Task: estimate the r2SCAN result for orthorhombic Sm2Ta3O8S2 (No. 58) (remark: 4f moments left out).
Answer: net magnetization 0.00 μB/atom

Task: estimate the r2SCAN result for tetragonal CrMn6SnN2 (No. 123).
Answer: modulus of rigidity (G) 65 GPa and E 163 GPa

Task: estimate the r2SCAN result for orthorhombic CaPtZn (021) (No. 63).
Answer: work function φ 2.86 eV

Task: estimate the HSE06 result for cubic IrSbTe (No. 198).
Answer: calculated lowest direct bandgap 1.61 eV and calculated E_gap with SO coupling 1.22 eV